1. regular Si-Si bond with added H near the interface of SiO2 on relaxed Si0.5Ge0.5(001), z = 0.7 Å into Si0.5Ge0.5, with z = 0 at interface 2: DFT (r2SCAN) (remark: one site in one model; a metastable level in HSE06; the same calculation in HSE06 missed its lab check) transition level above valence band of Si0.5Ge0.5 (+1/0) 0.29 eV